According to hybrid DFT (HSE06), Ge4Si5C3 (#156) (-0.8% biaxial strain in the (0001) plane) has a calculated band gap of 0.00 eV.

At the mBEEF level, Na2InBiI6 (#146) (+1% biaxial strain in the (0001) plane, other dimensions held) shows a calculated band gap of 1.99 eV.

According to HSE06+D3(BJ), ZrNbSn2Te8 (#6) has a calculated band gap of 0.00 eV.

According to rVV10, Cu2Te (#63) (+1% biaxial strain in the (010) plane) has a calculated band gap of 0.00 eV. As measured, unstrained Cu2Te (phase not stated) has an optical gap of 1.04 eV (approximate, optical).

According to evGW0@r2SCAN, SnS2O8 (#12) (at 3 GPa) has a calculated band gap of 6.30 eV.

According to RS-DDH, CuInC4N4 (#215) has a calculated band gap of 6.35 eV.

According to DFT (PBEsol), CaZnBiSb (#139) (-1% biaxial strain in the (100) plane) has a calculated band gap of 0.00 eV.

At the DFT (PBEsol) level, CsGeTaS5 (P-1) (+3.6% biaxial strain in the (001) plane, other dimensions held) shows a calculated band gap of 1.09 eV. In the lab, unstrained CsGeTaS5 (triclinic) shows a band gap of 1.99 eV.

According to rSCAN, Ni3Cu2Al (C2/m) has a calculated band gap of 0.00 eV.

At the DFT (LDA) level, Hf4SiC3 (#194) shows a calculated band gap of 0.00 eV.

At the rev-vdW-DF2 level, CrMn2I6 (#12) (-0.5% biaxial strain in the (001) plane) shows a calculated band gap of 0.00 eV.

At the rSCAN level, AgAlPbS4 (#5) shows a calculated band gap of 0.36 eV.

According to HSE12, Ta3SBr7 (Cm) (-3% uniaxial strain along [010]) has a calculated band gap of 1.82 eV.

According to r2SCAN0, Cd3ZnS3Te (P3m1) (at 1 GPa) has a calculated band gap of 1.56 eV.

According to r2SCAN-L, In2Te (Cm) has a calculated band gap of 0.00 eV.

According to SCAN+rVV10, CsSe3 (#2) (+2.4% uniaxial strain along [001], other dimensions held) has a calculated band gap of 1.23 eV.

At the hybrid DFT (HSE06) level, Mg2HgZnS4 (R3m) (on the lattice of Cd2HgZnS4) shows a calculated band gap of 1.93 eV.

According to HSE06+D3(BJ), Hf2TaSe6 (#12) has a calculated band gap of 0.00 eV.

According to DFT (PBEsol), TiRuNi3Al3 (#38) has a calculated band gap of 0.00 eV.

According to DFT (r2SCAN), Sc4As2SbSe (#10) (+2.4% biaxial strain in the (001) plane) has a calculated band gap of 0.00 eV.

At the DFT (LDA) level, LiAgIn2Sn2Se8 (Imm2) (remark: doubtful: the gap is so narrow that the bands may be crossed or inverted) shows a calculated band gap of 0.10 eV.

According to hybrid DFT (HSE06), Fe3Co3Ni (#107) (-2.4% biaxial strain in the (110) plane) has a calculated band gap of 0.00 eV.

At the DFT (r2SCAN) level, Zn5In2O8 (#119) shows a calculated band gap of 0.64 eV. As measured, Zn5In2O8 (R-3m) has an optical gap of 3.12 eV (film, optical absorption).

According to PBE0-1/3, ordered Ga0.5Al0.5Sb0.625As0.375 (#156) has a calculated band gap of 1.37 eV.

At the hybrid DFT (HSE06) level, Fe3Rh2 (#123) shows a calculated band gap of 0.00 eV.

At the r2SCAN+D3(BJ)-ATM level, C2H6S6 (P21/c) shows a calculated band gap of 0.96 eV.

At the GW (G0W0@PBEsol) level, He (#229) shows a calculated band gap of 27.00 eV.

According to HSEsol, NpAl2 (#227) has a calculated band gap of 0.00 eV. In experiments on it, the band gap is 0 eV (MgCu2 type, metallic, no gap).

According to DFT (r2SCAN), SrRhO3 (#74) has a calculated band gap of 0.00 eV.

At the hybrid DFT (HSE06) level, W5Ni (Cmmm) shows a calculated band gap of 0.00 eV.

At the DFT (PBEsol) level, Zr2PtCo (P21/m) shows a calculated band gap of 0.00 eV.

According to rMS-RPBEl, ordered ZnS0.5Se0.25Te0.25 (#6) has a calculated band gap of 0.97 eV.